## TiNbPt8 (P4/m, #83)
r²SCAN results
computed bandgap energy: 0.00 eV

## NbO(PO4) (P4/n, #85)
r2SCAN, with faces that PET-OMat relaxed and DFT didn't results
E_form (5 nm NP, MLFF-only slab relaxation): -2.619 eV/atom

## AcRhSb (Pnma)
r²SCAN results
ΔE_f: -0.99 eV/atom

## GaAs with 40% GaP, doped with 10^17.9 cm⁻³ Be, grown at 1000 °C with anion share 0.7
VASP (PBEsol with hybrid band edges) results
log₁₀ of the valence-band hole concentration in cm⁻³: 17.82
acceptor ionization energy E_A: 0.0278 eV
supersaturation of the dopant: -1.07 eV

## PdGe2Te4 (R-3m, #166)
r²SCAN results
average volume per atom: 27.1 Å^3/atom

## Na5(N3)Cl4 (C2/m, #12)
r²SCAN results
ΔE_f: -1.43 eV/atom

## BP doped to 10^17.11 cm⁻³ with carbon and heat-treated at 700 °C following growth at 1050 °C in 10^−1 bar of hydrogen with the anion chemical potential a fraction 0 of the way from the anion-poor to the anion-rich limit
HSE (25% exact exchange, 33% in cubic BN) defect energies in mass action results
log₁₀ of the valence-band hole concentration in cm⁻³: 17.05
log₁₀(compensating charge density/cm⁻³): 15.06
supersaturation of the dopant: -0.0175 eV

## ReMn2Ir3 (P4/mmm, #123)
r²SCAN results
largest atom-resolved magnetic moment: 3.61 μB
magnetization: 0.00 T
absolute DOS spin polarization at E_F: 0.0 %
energy gain of the FM state over the most stable alternative spin configuration: -325 meV per magnetic atom

## HfO2: the (−111) surface of monoclinic HfO2 with 3 O and 2 H added, structure 0c3a89
Our DFT code (PBEsol) results
energy change from the start: -0.43 eV

## Li2EuSiS4 (I-42m, #121)
r²SCAN results
elongation of the crystal's equilibrium form: 1.21
Wulff shape flatness: 1
area fraction of the dominant facet family in the Wulff shape: 32 %
weighted surface energy γ̄ (Wulff shape): 0.58 J m-2
5 nm particle formation energy: -1.464 eV/atom
degree of sphericity of the equilibrium crystal habit: 0.94

## Nb3Os2CuSn3 (P-62m, #189)
r²SCAN results
shear modulus: 61 GPa
elastic modulus: 165 GPa

## Sr3H2(BH4)2F2 (P21/c, #14)
PBEsol ΔSCF results
Ce³⁺ Stokes shift: 0.50 eV

## (10-11)-oriented CaIr3B2 surface (P6/mmm, #191)
r²SCAN results
surface energy: 2.11 J m-2

## Ag3Pt-covered Re(0001) subjected to −1.4% strain at T = 90 °C
VASP (RPBE) results
lowest ΔE for place exchange with the second layer: 0.90 eV
energy of adsorption of CO on the surface: -1.35 eV
M–CO stretching frequency of atop CO: 448 cm-1
C-O bond stretching frequency of CO in the on-top position: 2032 cm-1

## (001)-oriented epsilon-Ag3Sn surface (Pmmn, #59)
r²SCAN results
surface energy: 0.68 J m-2

## CaSiSe3 (C2/c, #15)
HSE results
computed E_g (direct): 2.55 eV

## (10-12)-oriented BaThAu4 surface (P6/mmm, #191)
r2SCAN+rVV10 results
E_vac − E_F: 3.29 eV

## SrCdI3 (R-3), (0001) surface
r2SCAN+rVV10 results
ionisation energy I at the semilocal level: 5.20 eV
E_vac − E_CBM (semilocal DFT): 3.28 eV

## (0001)-oriented SrGaSiH surface (P3m1, #156)
r2SCAN+rVV10 results
remark: may be polar
surface energy: 0.82 J m-2

## homoepitaxial Pd(100) film grown at 450 K and 0.02 ML/s
PBE hop and exchange barriers with kinetic Monte Carlo results
fraction of atoms exchanged into the seed layer: 0.0 %

## (001)-oriented ThIr2Si2 surface (I4/mmm, #139)
r²SCAN results
E_vac − E_F: 2.58 eV

## MgZrN2 (I41/amd, #141), H in an interstitial position (H_i)
r²SCAN results
interstitial hydrogen binding energy: -1.37 eV
relaxation volume of one H interstitial: 2.3 Å³
difference in total cell magnetic moment (with minus without one interstitial H atom): 0.00 μB

## Ga-doped Ge (10^20 cm⁻³) grown at 850 °C
HSE (25% exact exchange in Si, 33% in Ge) defect energies with mass action results
remark: an upper limit
log₁₀(compensating charge density/cm⁻³): 12

## Ba3AlSnF5 (P63mc, #186)
r²SCAN results
computed E_g (direct): 1.16 eV